{"compound": "GaPt₂Fe", "space_group": "I4/mmm, #139", "system": "neutral Pt_Ga defect, 32-atom cell, from the pure elements", "method": "PET-OMat-S (machine-learned potential)", "E_form [eV]": 0.35}
{"compound": "GaTi₄C₂Se", "space_group": "P-6m2, #187", "system": "Zr_Ti defect (site 2 of 2), 1 in 16", "method": "mBEEF", "remark": "doubtful: it includes the strain energy of another functional's geometry", "ΔE_sub [eV]": -0.03}
{"compound": "Ca2Pd2Bi", "system": "(100) film, about 8 Å thick (on the ordered crystal's own axes), with Mg for the outermost Ca", "method": "MS1", "remark": "doubtful", "electronic DOS in a window of about ±0.2 eV centered on the Fermi energy [states/eV per atom]": 0.352}
{"compound": "Ca2Cu2Sn", "space_group": "C2/c", "system": "(010) surface, 11.2 Å film", "method": "r²SCAN+rVV10", "electron work function [eV]": 3.31}
{"compound": "RhTeS₂ (11-20) surface", "space_group": "R-3m, #166", "system": "5.3 Å film", "method": "r2SCAN", "average nearest-neighbor distance ⟨d_NN⟩ [angstrom]": 2.377, "height difference between the highest and lowest nuclei in the film [angstrom]": 3.470, "minimum nearest-neighbour distance [angstrom]": 2.245}
{"compound": "Mg2YPt9", "space_group": "P4/mmm", "method": "HSE06", "electronic DOS in a window of about ±0.4 eV centered on the Fermi energy [states/eV per atom]": 0.613}
{"compound": "SnCu₂MgSe₄", "space_group": "Pmn2₁, #31", "system": "Cd_Cu defect, 1 in 8", "method": "r2SCAN", "ΔE_sub [eV]": -0.01}
{"compound": "CeNiAs", "space_group": "P-6m2", "system": "Al substituting for As, 1 in 8", "method": "PBEsol", "ΔE_sub [eV]": 2.19}
{"compound": "CuLa₂O₄", "space_group": "Cmce, #64", "system": "Sr_La defect, 1 in 8", "method": "r2SCAN", "remark": "doubtful: a missing or small moment may come from starting with too little spin, or none", "ΔE_sub [eV]": 2.06}
{"compound": "MnCu₂SiS₄ (1 0 0) surface", "space_group": "I-42m, #121", "system": "10.6 Å film", "method": "r2SCAN", "maximum spin magnetic moment on a single atom [μB]": 4.246}
{"compound": "ZnRh₂Y₂ (1 0 0) surface", "space_group": "C2/c, #15", "system": "14.3 Å film", "method": "HSE12s", "electron work function [eV]": 3.30}
{"compound": "AlGaNAs", "space_group": "Pmn2₁, #31", "method": "HISS", "remark": "doubtful", "theoretical min. direct gap [eV]": 0.457}
{"compound": "Sn₂NbSe₅S", "space_group": "Cm, #8", "method": "r²SCAN+D3(BJ)", "average volume per atom [Å^3/atom]": 25.2}
{"compound": "ordered Sb₂S₁.₅Se₀.₅Te", "space_group": "Cm, #8", "system": "Bi_Sb defect (next to 6 Te), 1 in 12", "method": "SCAN+rVV10", "ΔE_sub [eV]": -0.05}
{"compound": "Al₄Cu₂Ag", "space_group": "R-3m, #166", "system": "Zn_Al defect (next to 12 Al), 1 in 16", "method": "PBEsol", "ΔE_sub [eV]": 0.07}
{"compound": "Cd₂P₃I (0 1 0) surface", "space_group": "C2/c, #15", "system": "13.9 Å film", "method": "r2SCAN", "surface energy γ [J/m^2]": 0.81}
{"compound": "Al₄MgCa", "space_group": "F-43m, #216", "system": "Sr_Ca defect, 1 in 8", "method": "SCAN", "remark": "doubtful: it includes the strain energy of another functional's geometry", "ΔE_sub [eV]": 0.39}
{"compound": "Sn₂MoO₆ (0 0 1) surface", "space_group": "P4₂/mnm, #136", "system": "4.9 Å film", "method": "r2SCAN", "magnetic moment [μB/atom]": 0.19}
{"compound": "Al₃Ni₃Co (1 0 0) surface", "space_group": "Imm2, #44", "system": "4.0 Å film", "method": "r²SCAN+rVV10", "theoretical E_g [eV]": 0.00}
{"compound": "Ga₅InS₆", "space_group": "P3m1, #156", "system": "Pb_In defect, 1 in 4", "method": "MS-B86bl", "remark": "doubtful: the moment doesn't fit the electron count, so bands are partly filled on this k-mesh", "total magnetic moment per cell [μB]": 0.556, "maximum spin magnetic moment on a single atom [μB]": 0.124}
{"compound": "KNaSmTaO5", "space_group": "P4/nmm", "system": "Ag substituting for Na, 1 in 4", "method": "HSE06", "remark": "doubtful: the cells may be in different spin or electronic states, so their differences needn't come from the stated change", "theoretical maximum bandgap in the neighbourhood of the Fermi energy [eV]": 3.326, "theoretical energy gap between occupied and unoccupied states [eV]": 3.326}
{"compound": "Au₃AgPd₄Pt", "space_group": "Imm2, #44", "method": "r2SCAN", "mass density [g/cc]": 15.16, "average nearest-neighbor distance ⟨d_NN⟩ [angstrom]": 2.804, "a-axis lattice constant [angstrom]": 3.957, "lattice parameter b [angstrom]": 8.543, "lattice parameter c [angstrom]": 8.548, "mean bond length at the Ag site for 12-fold coordination [angstrom]": 2.841}
{"compound": "ordered HfS₀.₂₅SeTe₀.₇₅", "space_group": "P1, #1", "system": "Zr_Hf defect (next to 2 Se and 4 Te), 1 in 8", "method": "r²SCAN+D3(BJ)", "electronic DOS in a window of about ±0.4 eV centered on the Fermi energy [states/eV per atom]": 0.175}
{"compound": "Ga₄NiCo₂Ir (11-20) surface", "space_group": "R-3m, #166", "system": "10.3 Å film", "method": "r2SCAN", "surface energy γ [J/m^2]": 1.40}
{"compound": "GaZn₈Au₆ (10-11) surface", "space_group": "R-3, #148", "system": "11.9 Å film", "method": "r2SCAN", "remark": "doubtful: the cells may differ in a second way, such as a distortion that only some of them made, so their differences needn't come from the stated change", "surface energy γ [J/m^2]": 0.93}
{"compound": "AuPd₂La₅", "space_group": "I4/mcm, #140", "system": "neutral Au_La defect (14-fold site), 32-atom cell, from the pure elements", "method": "r2SCAN", "E_form [eV]": -1.06}
{"compound": "RhNiKCl₆", "space_group": "P312, #149", "method": "r2SCAN", "a-axis lattice constant [angstrom]": 6.140, "lattice parameter c [angstrom]": 7.036}
{"compound": "W₄Ti₃ (0001) surface", "space_group": "R-3m, #166", "system": "12.7 Å film", "method": "r2SCAN", "average nearest-neighbor distance ⟨d_NN⟩ [angstrom]": 2.630, "height difference between the highest and lowest nuclei in the film [angstrom]": 11.31, "minimum nearest-neighbour distance [angstrom]": 2.455}
{"compound": "ordered Mg₀.₅Zn₀.₅O", "space_group": "P3m1, #156", "system": "neutral V_Zn defect, 36-atom cell, from the pure elements", "method": "r2SCAN", "E_form [eV]": 6.28}
{"compound": "Rh₂CaB₂", "space_group": "Fddd, #70", "system": "neutral V_B defect, 30-atom cell", "method": "r2SCAN", "electronic DOS in a window of about ±0.4 eV centered on the Fermi energy [states/eV per atom]": 0.233}
{"compound": "LaAt₃", "space_group": "Cmcm, #63", "system": "2D sheet, 1 layer", "method": "r²SCAN+D3(BJ)", "ionization energy [eV]": 5.74}
{"compound": "ordered PbS₀.₅Te₀.₅", "space_group": "R3m, #160", "system": "Cu_Pb defect (7-fold site), 1 in 14", "method": "WC", "theoretical maximum bandgap in the neighbourhood of the Fermi energy [eV]": 1.158, "theoretical energy gap between occupied and unoccupied states [eV]": 0.000}